DFT results

compound	space group	case	functional	E_vac − E_VBM [eV]
FeSbO2F2	C2/c, #15	(110) surface plane, top layer a half-occupied layer of F, then a half-occupied layer of Fe, F, a half-occupied layer of F and SbO, from the bulk band edges	HSE06	7.53
BaVO5SeF	Pbca, #61	(100) surface plane, top layer O (out of BaO), then Se, O, 2 O, Ba (out of BaO), F, V, O, O, V, F and BaO, from the bulk band edges	r2SCAN	7.20